compound  theory  remark  thermodynamic threshold (T = 0 K) [eV]
polar dissociation of an isolated AsOBr molecule to AsO⁺ and Br⁻ by electron impact  ωB97M-V//ωB97X-D3(BJ)  not checked against measurements  7.86
the gas-phase dissociative ionization e⁻ + Ti(GeH3)Cl3 → Ti(GeH3)Cl2⁺ (rearranged) + Cl + 2 e⁻  r2SCAN-D4//ωB97X-D3(BJ)  not checked against measurements; a ground state's spin is unsure  12.10